Computed values

Q: What does MACE-MPA-0 (machine-learned potential) give for the Cd_Cr defect in sodium chromium hydride (Na3CrH6) (R-3) (1 of 7 replaced)?
A: The substitution energy is 1.9 eV.

Task: estimate the DFT-PBEsol result for a film with its surfaces parallel to the (110) planes of AgBSe2 (approximately 8 Å thick, indexed in the ordered unit cell, with S on the outermost Se sites).
Answer: electron affinity 3.8 eV

Task: estimate the DFT-r2SCAN result for the Mn_Si defect in hexagonal diamond silicon (1 of 72 replaced).
Answer: lattice constant a 3.837 Å, lattice constant c 6.342 Å, mean distance from the doped site to its 4 nearest neighbours 2.415 Å and change in volume per atom 0.231 %

Q: What does BEEF-vdW give for the W_Zr defect in ordered Hf1.5Zr0.5N (P-3m1) (1 of 6 replaced)?
A: The substitution energy is 1.5 eV.

Task: estimate the DFT-HSE06 result for the (101) surface plane of Sc-Pt-In compound Sc3Pt2In (P4/mmm) (d_slab = 6.3 Å).
Answer: work function 3.9 eV

Task: estimate the r2SCAN+SOC result for zinc indium sulfide (Zn2In2S5) (R3m) (remark: doubtful: it includes the strain energy of another functional's geometry).
Answer: formation energy -0.8 eV per atom

Q: What does r2SCAN+D3(BJ) give for hafnium zirconium niobium sulfide (Hf2ZrNbS8) (P3m1)?
A: The lattice constant a is 3.580 Å and the lattice constant c is 23.45 Å.

Task: estimate the HISS result for the (100) surface plane of Zr-Pt-Ga compound Zr2PtGa2 (P4/mbm) (d_slab = 13.0 Å).
Answer: density of states within about 0.2 eV of the Fermi level 0.386 states/eV per atom